Computed values

MgSb2VO6 [R3] was studied in r2SCAN, where its calculated gap between occupied and unoccupied bands at the sampled k-points (may overestimate the band gap, reported as 0 below 0.1 eV) equals 0.57 eV.

Within r2SCAN, cesium rubidium nickel fluoride (CsRb$_{2}$Ni$_{2}$F$_{7}$) [I4/mmm] is found to have a calculated gap between occupied and unoccupied bands at the sampled k-points (may overestimate the band gap, reported as 0 below 0.1 eV) of 3.15 eV.

niobium vanadium iron carbide (NbV$_{6}$Fe$_{6}$C$_{8}$) [P6/m] was studied in PBE, where its calculated gap between occupied and unoccupied bands at the sampled k-points (may overestimate the band gap, reported as 0 below 0.1 eV) equals 0.00 eV.

Within PBE+U, cesium potassium nickel fluoride (CsK$_{2}$Ni$_{2}$F$_{9}$) [P6$_{3}$/mmc] is found to have a calculated gap between occupied and unoccupied bands at the sampled k-points (may overestimate the band gap, reported as 0 below 0.1 eV) of 2.18 eV.

silver bismuth vanadium oxide (AgBiVO$_{4}$) [P4$_{3}$22] was studied in r2SCAN, where its calculated gap between occupied and unoccupied bands at the sampled k-points (may overestimate the band gap, reported as 0 below 0.1 eV) equals 0.00 eV.

SrHo2Ni2P4 [C2/c] was studied in PBE (remark: 4f levels left out), where its calculated gap between occupied and unoccupied bands at the sampled k-points (may overestimate the band gap, reported as 0 below 0.1 eV) equals 0.00 eV.

barium nickel fluoride (Ba$_{2}$Ni$_{3}$F$_{10}$) [C2/m] was studied in PBE+U, where its calculated gap between occupied and unoccupied bands at the sampled k-points (may overestimate the band gap, reported as 0 below 0.1 eV) equals 5.57 eV.

Within PBE, lanthanum cobalt phosphide (La$_{2}$Co$_{12}$P$_{7}$) [P$\bar{6}$] is found to have a calculated gap between occupied and unoccupied bands at the sampled k-points (may overestimate the band gap, reported as 0 below 0.1 eV) of 0.00 eV.